Q: What does r2SCAN+rVV10 give for the etch step (*O)SiF3 + HCl(g) → *OH + SiClF3(g) (HCl breaking the last Si-O back bond; once the site has reacted with 2 HF) on amorphous SiO2 with a surface concentration of 1.4 free –OH sites/nm² (four-coordinate Si site, Si-F = 1.56/1.57/1.58 Å and Si-O = 1.59 Å in the initial state, 1.59 Å bond dissociates, 1.45 nm² periodic cell) (remark: one patch of a glass that a learned potential made; one site of one small amorphous model; the surface is metastable, as it has a lower form)?
A: The zero-point vibrational energy (ZPVE) correction to the barrier height from the adsorbed state is 0.01 eV, the zero-point vibrational energy (ZPVE) contribution to the transition state energy relative to isolated reactants is 0.07 eV, the ZPE(adsorbed reactant state) − ZPE(separated reactants) is 0.06 eV and the change in zero-point energy from isolated reactants to isolated products is 0.09 eV.

Task: estimate the r2SCAN+rVV10 result for the reaction InCH3(g) + NH2* → NH(InH(CH3))* (insertion in a surface bond) at a surface Al atom on AlN(0001) with co-adsorbed H on surrounding sites (0.75 ML H coverage, H on an adjacent Al, 1.00 nm² surface cell) (remark: the surface rearranged as it relaxed).
Answer: ZPE(TS) − ZPE(adsorbed state) -0.19 eV, zero-point vibrational energy (ZPVE) correction to the TS energy, relative to the separated reactants -0.11 eV, change in the pre-reaction adsorption energy on including ZPE 0.08 eV and zero-point correction to ΔE_rxn, from the separated reactants to the product -0.05 eV

Q: What does r2SCAN+rVV10 give for the reaction O-H* + O-Mg(OH)* → (O)2Mg* + H2O (condensation; following O-H* + MgCp2 → O-Mg(C5H5)* + CpH and then O-Mg(C5H5)* + H2O → O-Mg(OH)* + CpH; the grafted Mg is bonded to two O and one OH of the surface) on hydroxylated HfO2(-111) of the monoclinic phase, with 2.3 terminal and 2.3 bridging OH groups per nm² (in-plane supercell area of 1.31 nm²)?
A: The ZPE correction to the forward activation energy is -0.13 eV and the zero-point correction to the reaction energy to the separated products is -0.11 eV.

Task: estimate the r2SCAN+rVV10 result for the reaction H2S(g) → SH* + H* (dissociative adsorption) at facing atoms of two dimer rows (bare Si and bare Si) on clean Si(001)-2×1 (2.36 nm² cell).
Answer: ZPE(TS) − ZPE(adsorbed state) -0.10 eV, zero-point vibrational energy (ZPVE) correction to the TS energy, relative to the separated reactants -0.02 eV and change in the pre-reaction adsorption energy on including ZPE 0.08 eV

Task: estimate the r2SCAN+rVV10 result for the reaction H2O(g) + CH3* → OH* + CH4(g) (exchange with a surface group; the molecule's H atom bonds to the surface group's C atom, and the rest of the molecule stays on the surface) at a surface Ga atom on GaN(0001) with co-adsorbed H on surrounding sites (0.75 ML H coverage, H on an adjacent Ga, 1.05 nm² surface cell).
Answer: ZPE(TS) − ZPE(adsorbed state) -0.14 eV, zero-point vibrational energy (ZPVE) correction to the TS energy, relative to the separated reactants -0.02 eV, change in the pre-reaction adsorption energy on including ZPE 0.11 eV and zero-point correction to ΔE_rxn, from the separated reactants to the separated products 0.02 eV

Task: estimate the r2SCAN+rVV10 result for the etch step (*Ge)Si(OH)3 + H2O(g) → *GeH + Si(OH)4(g) (H2O breaking the last Si-Ge back bond) on H-Ge(111) surface with each top Ge atom singly terminated (simulation cell of 1.25 nm²).
Answer: zero-point vibrational energy (ZPVE) correction to the barrier height from the adsorbed state -0.01 eV, zero-point vibrational energy (ZPVE) contribution to the transition state energy relative to isolated reactants 0.10 eV, ZPE(adsorbed reactant state) − ZPE(separated reactants) 0.11 eV and change in zero-point energy from isolated reactants to isolated products 0.00 eV